Simulation summary

With transition-state theory on r2SCAN+rVV10, we obtain for the reaction [C6H17N2Si]* + Ru(C6H6)(chd) → [C6H17N2Si]Ru(C6H6)* + chd (Ru(C6H6)(chd) = (benzene)(1,3-cyclohexadiene)ruthenium) at a full inhibitor layer of bis(dimethylamino)dimethylsilane (bound by SiMe2(NMe2)2 → SiC6H17N2* + ½ H2; 1.9 per nm²) on bare Ru(0001) (1.57 nm² cell, gas at 10 Pa) (remark: not checked against measurements; from a constrained structure, not a true saddle; the true top may be higher; with estimated vibrations) a log10 of the first-order pre-exponential factor for reaction of the adsorbed species in s⁻¹ at 250 °C of 12.9 and a log10[k(250 °C)/s⁻¹] for the adsorbed precursor state reacting of -14.9.

With transition-state theory on r2SCAN+rVV10, we obtain for the reaction O-[C3H9Si]* + ZrCl4 → O-ZrCl3* + [C3H9Si]Cl at a full inhibitor layer of (dimethylamino)trimethylsilane (bound by SiMe3(NMe2) + H* → SiC3H9* + C2H7N; 2.8 per nm²), less one molecule per cell, on amorphous SiO2 with 4.1 OH per nm² (1.45 nm² cell, gas at 10 Pa) (remark: not checked against measurements; one patch of a glass that a learned potential made; the slab has a lower form; with estimated vibrations) a log10 of the first-order pre-exponential factor for reaction of the adsorbed species in s⁻¹ at 250 °C of 13.1 and a log10[k(250 °C)/s⁻¹] for the adsorbed precursor state reacting of -3.3.

Calculations on the reaction Mo(CO)6 → Mo(CO)5* + CO at a full inhibitor layer of 1-octanethiol (bound by OctSH + OH* → C8H17S* + H2O; 4.5 per nm²) on amorphous Al2O3 film surface with an areal OH density of 7.2/nm² (1.11 nm² surface unit cell, gas-phase pressure of 10 Pa) with transition-state theory on r2SCAN+rVV10 (remark: not checked against measurements; from a constrained structure, not a true saddle; one patch of a glass that a learned potential made; the slab has a lower form; with estimated vibrations) yield a log10 of the first-order pre-exponential factor for reaction of the adsorbed species in s⁻¹ at 250 °C of 12.3 and a log10[k(250 °C)/s⁻¹] for the adsorbed precursor state reacting of -29.5.

With transition-state theory on r2SCAN+rVV10, we obtain for the reaction EtSH → C2H5S* + H* (by C-H scission; EtSH = ethanethiol) on bare W(110) slab (1.13 nm² surface unit cell, gas-phase pressure of 10 Pa) (remark: this method missed its lab check on sticking probabilities; with estimated vibrations) a log10 of the first-order pre-exponential factor for reaction of the adsorbed species in s⁻¹ at 250 °C of 13.4 and a log10[k(250 °C)/s⁻¹] for the adsorbed precursor state reacting of 7.3.

With transition-state theory on r2SCAN+rVV10, we obtain for the reaction [C2H3O2]* + HfCp2Me2 → Me* + [C2H3O2]Hf(C5H5)2Me (HfCp2Me2 = bis(cyclopentadienyl)dimethylhafnium) at a full inhibitor layer of acetic acid (bound by AcOH + NH2* → C2H3O2* + NH3; 4.3 per nm²), less one molecule per cell, on a-Si3N4 with an areal density of 4.3 per nm² for NH2 and 4.3 per nm² for NH (1.16 nm² surface unit cell, gas-phase pressure of 10 Pa) (remark: not checked against measurements; its edge-sharing tetrahedra may be unusually reactive; one patch of a glass that a learned potential made; the slab has a lower form; with estimated vibrations) a log10 of the first-order pre-exponential factor for reaction of the adsorbed species in s⁻¹ at 250 °C of 10.6 and a log10[k(250 °C)/s⁻¹] for the adsorbed precursor state reacting of -10.5.

With transition-state theory on r2SCAN+rVV10, we obtain for the reaction W(CO)6 → W(CO)5* + CO* at a full inhibitor layer of butanethiol (bound by BuSH → C4H9S* + ½ H2; 5.6 per nm²) on bare TiN(100) (1.78 nm² cell, gas at 10 Pa) (remark: not checked against measurements; from a constrained structure, not a true saddle; its electronic state is in doubt; the inhibitors move aside, over an unknown barrier; the reference layer relaxed to a lower form; with estimated vibrations) a log10 of the first-order pre-exponential factor for reaction of the adsorbed species in s⁻¹ at 250 °C of 10.8 and a log10[k(250 °C)/s⁻¹] for the adsorbed precursor state reacting of -40.6.

Calculations on the reaction [C6H6N]* + Ru(tmm)(CO)3 → [C6H6N]Ru(tmm)(CO)2* + CO (Ru(tmm)(CO)3 = tricarbonyl(trimethylenemethane)ruthenium) at a full inhibitor layer of aniline (bound by aniline + OH* → C6H6N* + H2O; 4.2 per nm²), less one molecule per cell, on amorphous HfO2 film surface with an areal OH density of 6.7/nm² (1.19 nm² surface unit cell, gas-phase pressure of 10 Pa) with transition-state theory on r2SCAN+rVV10 (remark: not checked against measurements; from a constrained structure, not a true saddle; one patch of a glass that a learned potential made; with estimated vibrations) yield a log10 of the first-order pre-exponential factor for reaction of the adsorbed species in s⁻¹ at 250 °C of 13.2 and a log10[k(250 °C)/s⁻¹] for the adsorbed precursor state reacting of -10.9.